Simulation summary

- Y8AsP4S3 in R-3m: DFT (r2SCAN) Y-4d N(E_F) per eV per Y atom 0.45, As-4s N(E_F) per eV per As atom 0.002, As-4p N(E_F) per eV per As atom 0.088, P-3p N(E_F) per eV per P atom 0.073, S-3p N(E_F) per eV per S atom 0.065